First-principles data

* AgCuAs2S2 in Pmn21: DFT (PBE) density of states within about 0.4 eV of the Fermi level 0.094 states/eV per atom
* IrCu in P-6m2, (11-20)-oriented surface, d_slab = 8.0 Å: DFT-LDA (remark: doubtful: it includes the strain energy of another functional's geometry) surface energy 2.9 J/m²